Task: estimate the RS-DDH result for Li5HF4 (R-3m, rhombohedral).
Answer: theoretical widest DOS gap near the Fermi level EF 8.644 eV and theoretical E_gap (HOMO-LUMO) 8.644 eV

Task: estimate the HSE06 result for alpha-FeSO4 (Cmcm).
Answer: theoretical widest DOS gap near the Fermi level EF 3.743 eV, theoretical E_gap (HOMO-LUMO) 3.743 eV and largest single-site spin moment (m_max) 3.582 μB
Experimentally, it has an ordered moment of 4.1 μB (CrVO4 type, for Fe).

Task: estimate the DSH result for Sb substituting for Te (3-fold site) in BiTeO4 (P1) (1 in 8) (remark: doubtful).
Answer: theoretical widest DOS gap near the Fermi level EF 1.754 eV

Q: What does DD-r2SCANH+SOC give for Hg substituting for Cd (site 4 of 5) in MgCd5S2Te4 (P1, triclinic) (on 1 of 10 sublattice sites)?
A: The theoretical widest DOS gap near the Fermi level EF is 1.259 eV and the theoretical E_gap (HOMO-LUMO) is 1.259 eV.

Task: estimate the HSE06 result for CuAu-type copper indium disulfide.
Answer: theoretical widest DOS gap near the Fermi level EF 1.222 eV and theoretical E_gap (HOMO-LUMO) 1.222 eV
Measurements on CuInS2 (chalcopyrite) find a band gap of 1.5 eV (direct, rounded value).

Q: What does HSE06 give for MgHgZn2Te4 (R3m, rhombohedral)?
A: The theoretical widest DOS gap near the Fermi level EF is 1.336 eV and the theoretical E_gap (HOMO-LUMO) is 1.336 eV.

Task: estimate the HSE06 result for Fe substituting for Mn in Mn2SCl2 (C2/m, monoclinic) (on 1 of 12 sublattice sites).
Answer: theoretical widest DOS gap near the Fermi level EF 3.457 eV, theoretical E_gap (HOMO-LUMO) 3.457 eV, total spin magnetic moment of the cell 1 μB and largest single-site spin moment (m_max) 4.540 μB

Task: estimate the HSE06 result for ScCuOS (R-3m, rhombohedral).
Answer: theoretical widest DOS gap near the Fermi level EF 2.320 eV and theoretical E_gap (HOMO-LUMO) 2.320 eV

Task: estimate the HISS result for double perovskite Sr2GdNbO6.
Answer: theoretical widest DOS gap near the Fermi level EF 5.512 eV, theoretical E_gap (HOMO-LUMO) 5.512 eV and largest single-site spin moment (m_max) 6.915 μB

Task: estimate the HSE12 result for beta-beryllia.
Answer: theoretical widest DOS gap near the Fermi level EF 9.717 eV and theoretical E_gap (HOMO-LUMO) 9.717 eV
As measured, BeO (P63mc) has a band gap of 10.6 eV.

Q: What does r²SCAN give for neutral antisite Se on the Te sublattice in Zn3Se2Te (P3m1, trigonal) (24 atoms/cell)?
A: The theoretical widest DOS gap near the Fermi level EF is 1.190 eV and the theoretical E_gap (HOMO-LUMO) is 1.190 eV.

Q: What does B3LYP+SOC give for ThPdPb (F-43m, cubic)?
A: The theoretical widest DOS gap near the Fermi level EF is 0.671 eV and the theoretical E_gap (HOMO-LUMO) is 0.671 eV.